DFT results

CSi in P6₃mc, No. 186, (0001) cleavage with H occupying interstitial sites on the fracture plane, 4H polytype, 6.1 H per nm² or 1 per 2 primitive cells of the plane, neutral cell, cut between atomic planes 1.89 Å apart, with Si outermost on one side and C on the other / HSE06 on r2SCAN geometries (remark: not checked against measurements; may depend on the slab's thickness) / change in relaxed ideal work of fracture per H atom (energy at the new surface minus that in the bulk, negative if embrittling): -5.14 eV / relative shift of the relaxed separation work from the pure-crystal value: -69.5 % / relaxed work of separation W_sep (both surfaces combined): 2.20 J m-2